Calculated properties

[N12] Sn3Ge3Si (space group P1): near-Fermi-level density of states (DOS, window half-width ≈ 0.4 eV) = 0.105 states/eV per atom
[r2SCAN+rVV10] Zn3Mo2O9 (space group P2_1/m), Bi-on-Mo substitution (Bi_Mo) (site 2 of 2), 1 out of 4: M_tot per cell = 1 μB, largest local spin magnetic moment μ_spin = 0.221 μB
[r2SCAN+rVV10] CoC4N2H4Cl2 (space group Cmmm), 2D sheet, thickness of 3 layers: thickness t measured between outermost atomic centres = 16.18 Å, average layer spacing d_avg = 6.024 Å
[r2SCAN meta-GGA] Ga6Al2PNAs6 (space group Amm2): near-Fermi-level density of states (DOS, window half-width ≈ 0.4 eV) = 0.038 states/eV per atom, mixing enthalpy with respect to Pmm2 Ga3AlPAs3 and Pmm2 Ga3AlNAs3 = -3.439 meV atom⁻¹
[r2SCAN+SOC] Sc2Cr2CSi2 (space group C2/m), (100) surface, 4.2 Å film: vacuum work function = 3.76 eV
[r2SCAN meta-GGA] ScMnGe (space group P-62m), (10-10) surface, 16.9 Å film: total magnetic moment per atom = 1.23 Bohr magnetons per atom
[r2SCAN+rVV10] In5P2AsSb2 (space group F222), Zn-on-In substitution (Zn_In) (next to 4 Sb), 1 out of 15: energy of substitution = 0.34 eV
[r2SCAN+D4] Sr2AgBi (space group Fm-3m), (110) surface, 11.2 Å film: computed E_gap = 0.16 eV
[r2SCAN meta-GGA] Ti2RhSi2(1 0 0) surface (space group P4/mbm), d_slab = 12.2 Å: vacuum work function = 4.14 eV
[r2SCAN meta-GGA] YNi4GaAl2(11-20) surface (space group R-3m), d_slab = 4.0 Å: near-Fermi-level density of states (DOS, window half-width ≈ 0.2 eV) = 0.708 states/eV per atom
[DFT (PBEsol)] Ca2Rh3CuSb4 (space group P-4m2), neutral H at an interstitial site (H_i), supercell size: 30 atoms: near-Fermi-level density of states (DOS, window half-width ≈ 0.4 eV) = 0.518 states/eV per atom
[HSE06+D3] HfZr2S3Se3 (space group R3), 2D sheet, thickness of 2 layers (remark: doubtful): ionization potential (IP) = 6.45 eV
[DFT-LDA] BaUTe4 (space group C2/m) (remark: doubtful): total magnetic moment per atom = 0.33 Bohr magnetons per atom
[GAM] InGa4AlSb6 (space group P2), neutral Sb vacancy (next to 1 Al, 2 Ga and 1 In), 24-atom cell, from the pure elements (remark: doubtful: it includes the strain energy of another functional's geometry): energy of formation = 1.62 eV
[DFT (PBEsol)] MgNi2H3(1 1 0) surface (space group Cmce), d_slab = 4.0 Å: near-Fermi-level density of states (DOS, window half-width ≈ 0.2 eV) = 0.308 states/eV per atom
[r2SCAN+rVV10] Ta2VO6 (space group P4_2/mnm), Bi-on-vanadium substitution (Bi_V), 1 out of 4 (remark: not the ground state; doubtful: the moment doesn't fit the electron count, so bands are partly filled on this k-mesh): M_tot per cell = 8.63 μB, largest local spin magnetic moment μ_spin = 2.238 μB
[r2SCAN meta-GGA] Cr4Fe5(1 0 0) surface (space group I4/mmm), d_slab = 8.3 Å (remark: doubtful): near-Fermi-level density of states (DOS, window half-width ≈ 0.2 eV) = 0.682 states/eV per atom, degree of spin polarisation around EF = -13.52 %
[DFT (PBEsol)] Pb3CdSnTe5 (space group Cm), (010) surface, 6.7 Å film: surface energy per unit area = 0.43 J/m²
[HSE06@PBE] LiC2HO2(0 1 0) surface (space group P-1), d_slab = 9.4 Å: ionization potential (IP) = 7.25 eV
[HSE06 hybrid DFT] Sr2AlGeP(0 1 0) surface (space group P2_1/m), d_slab = 12.7 Å: CBM depth below vacuum = 2.82 eV
[HSE06 hybrid DFT] hexagonal K3Bi(0001) surface (space group P6_3/mmc), d_slab = 5.4 Å: ionization potential (IP) = 2.49 eV
[r2SCAN meta-GGA] RuCuAl4, (100) slab, ≈12 Å thick, Al → Ga substitution at the outermost Al sites: near-Fermi-level density of states (DOS, window half-width ≈ 0.2 eV) = 0.388 states/eV per atom
[r2SCAN meta-GGA] Tl2MnSnCl6(11-20) surface (space group R-3), d_slab = 7.4 Å (remark: not the ground state; doubtful: the result may have an error that comes from the set-up or the analysis): largest local spin magnetic moment μ_spin = 4.403 μB
[DFT (PBEsol)] RuPt2CuAl8 (space group P422), neutral Pt vacancy (V_Pt) (next to 8 Al and 2 Cu), supercell size: 24 atoms: near-Fermi-level density of states (DOS, window half-width ≈ 0.4 eV) = 0.443 states/eV per atom
[r2SCAN-L] MnFe2Al (space group Fm-3m), Zn substituting for Mn, 1 in 8 (remark: not the ground state): near-Fermi-level density of states (DOS, window half-width ≈ 0.4 eV) = 1.159 states/eV per atom, degree of spin polarisation around EF = -24.63 %, M_tot per cell = 49.12 μB, largest local spin magnetic moment μ_spin = 2.356 μB
[TPSS] WMoGeSi3 (space group P4mm), In-on-Si substitution (In_Si) (next to 1 Ge, 4 Mo, 4 Si and 1 W), 16.7% In-doped, under +0.75% (001) epitaxial strain: near-Fermi-level density of states (DOS, window half-width ≈ 0.4 eV) = 0.271 states/eV per atom
[SevenNet-0 (machine-learned potential)] MnPt8 (space group I4/mmm), neutral Pt vacancy (V_Pt) (next to 2 Mn and 10 Pt), in the manganese-rich limit, using a cell of 27 atoms: energy of formation = 0.95 eV
[HSE06 hybrid DFT] thortveitite-type In2Si2O7, Co-on-In substitution (Co_In), 1 out of 6: unit-cell edge length a = 6.580 Å, lattice parameter b = 8.560 Å, unit-cell parameter c = 4.690 Å, average distance from the impurity site to the 6 nearest atoms = 2.031 Å, ΔV_atom/V_atom = -2.370 %
[MVS] In5GaN4Sb2 (space group Cm): near-Fermi-level density of states (DOS, window half-width ≈ 0.4 eV) = 0.100 states/eV per atom
[r2SCAN0] delafossite CuInO2 (space group R-3m): computed largest Eg near the Fermi energy = 2.654 eV, computed occupied-unoccupied gap = 2.654 eV
[r2SCAN meta-GGA] ordered K2.5Li0.5Sb(10-10) surface (space group R-3m), d_slab = 5.1 Å: computed lowest direct band-gap energy E_dir = 0.333 eV
[r2SCAN meta-GGA] CrMnAl2, (110) slab, ≈10 Å thick, Al → In substitution at the outermost Al sites (remark: doubtful): near-Fermi-level density of states (DOS, window half-width ≈ 0.2 eV) = 0.410 states/eV per atom, degree of spin polarisation around EF = 24.90 %, largest local spin magnetic moment μ_spin = 2.515 μB